Formula  Symmetry  System  Functional  Result
Mg$_{4}$La$_{2}$PtCu  Amm2, #38  -  DFT-PBEsol  frequency of the lowest Γ-point optical mode (negative values denote imaginary frequencies) 67.76 cm^-1
MnGaGe  P4/nmm, #129  -  PBEsol+DMFT  largest persistent d-electron local moment in the paramagnet 2.434 Bohr magnetons; maximum instantaneous local moment of a d shell 2.919 Bohr magnetons
Sr$_{2}$Rh$_{4}$PdSb$_{3}$  P$\bar{4}$m2, #115  neutral Rh vacancy (site 3 of 3), 30-atom supercell, referenced to the pure elements  DFT (r2SCAN)  defect formation energy 0.0 eV
Mg$_{8}$Ag$_{2}$In(0 1 0) slab  Imm2, #44  thickness t = 21.3 Å  DFT (r2SCAN)  mean nearest-neighbour (NN) spacing 2.854 Å; separation of the film's two opposite outermost atomic planes 19.69 Å; closest atom–atom distance 2.716 Å